DFT results

NbVMoO8 (Cm) by MACE-MPA-0 (machine-learned potential) (remark: doubtful: the cell and its end members may not have kept one structure) → energy of mixing from V2MoO8 and Nb2MoO8 in the Cm structure 10.72 meV/atom